DFT results

crystal; symmetry; functional; energy of formation [eV per atom]
Mn2IrGa; I-4m2; r2SCAN; -0.48